Simulation summary

Cu5Rb2S6 (No. 115) by r2SCAN -> density 4.23 g/cm³, cohesive energy 3.52 eV/atom, states at Fermi level 0.617 per eV per atom
LaKGeSe4 (No. 4) by PBE -> density 4.17 g/cm³, energy above competing phases 7 meV/atom, cohesive energy 3.95 eV/atom
TlLiSe2 (No. 122) by r2SCAN -> density 5.61 g/cm³, energy above competing phases -17 meV/atom, cohesive energy 2.92 eV/atom
WPb3O6 (No. 14) by r2SCAN -> density 9.75 g/cm³, energy above competing phases 66 meV/atom, cohesive energy 5.03 eV/atom
ZrGeF6 (R-3) by r2SCAN -> density 3.38 g/cm³, cohesive energy 5.09 eV/atom
Mn2BeO4 (No. 14) by r2SCAN+U -> density 4.54 g/cm³, energy above competing phases 25 meV/atom
CaLuMnGe2 (Cmcm) by r2SCAN -> density 6.52 g/cm³, energy above competing phases 67 meV/atom, cohesive energy 4.14 eV/atom, states at Fermi level 0.37 per eV per atom
Ra2MgMoO6 (Fm-3m) by r2SCAN -> density 7.97 g/cm³, cohesive energy 5.52 eV/atom
Sr3Sm2Zr4F28 (I-42m) by PBE0 -> density 4.38 g/cm³, energy above competing phases 46 meV/atom
Li2CdCl4 (Pc) by r2SCAN+rVV10 -> density 2.92 g/cm³, energy above competing phases 34 meV/atom, cohesive energy 3.20 eV/atom
CrKI4 (No. 148) by PBE -> density 4.16 g/cm³, energy above competing phases 146 meV/atom, cohesive energy 2.35 eV/atom, states at Fermi level 0.50 per eV per atom
alpha-CsCl (Pm-3m) by r2SCAN+rVV10 -> density 4.10 g/cm³, energy above competing phases -361 meV/atom, cohesive energy 3.39 eV/atom; vs measured: density = 3.9 g/cm³, cohesive energy = 154 kcal/mol (298 K)
AgMnInTe3 (Cm) by r2SCAN -> density 5.51 g/cm³, energy above competing phases 11 meV/atom, cohesive energy 2.98 eV/atom
Sr3BO3As (No. 194) by PBE -> density 4.11 g/cm³, energy above competing phases -39 meV/atom, cohesive energy 5.29 eV/atom
Ni9O8F2 (No. 166) by r2SCAN+U -> density 6.35 g/cm³, energy above competing phases 19 meV/atom
Sc2V3Si4 (P21/c) by r2SCAN -> density 4.42 g/cm³, energy above competing phases -52 meV/atom, cohesive energy 5.30 eV/atom, states at Fermi level 0.45 per eV per atom